| Compound | Symmetry | System | Functional | Remark | Result | observed |
|---|---|---|---|---|---|---|
| trigonal Al₂PAs | P3m1, trigonal | - | r2SCAN+D3(BJ) | - | hole mass (harmonic mean over directions) 0.366 m_e | - |
| wurtzite CdTe | P6₃mc, hexagonal | - | PBE | - | hole mass (harmonic mean over directions) 0.166 m_e | CdTe (zincblende, F-43m): hole mass = 0.63 m_e (300 K) |
| rhombohedral Rh₂O₃ | R-3c, rhombohedral | +1% (10-10) biaxial strain | PBE | - | hole mass (harmonic mean over directions) 2.370 m_e; energy relative to the unstrained cell 2.048 meV/atom; mean in-plane stress, positive in tension 2.983 GPa | - |
| monoclinic CdBeSSe | Cm, monoclinic | - | PBE | - | hole mass (harmonic mean over directions) 0.502 m_e | - |
| hexagonal MgZn₃Te₄ | P6₃mc, hexagonal | - | LDA | - | hole mass (harmonic mean over directions) 0.264 m_e | - |
| tetragonal Hf₂ZrSiO₈ | I-4m2, tetragonal | - | PBEsol+U | - | hole mass (harmonic mean over directions) 2.788 m_e | - |
| Ga₄SeS₃ | - | nanosheet, +1.6% in-plane uniaxial strain perpendicular to the shortest lattice vector | LDA | doubtful | hole mass (harmonic mean over directions) 3.211 m_e | - |
| Hf3ZrO8 | Pm-3m | - | PBE+U | - | hole mass (harmonic mean over directions) 0.719 m_e | - |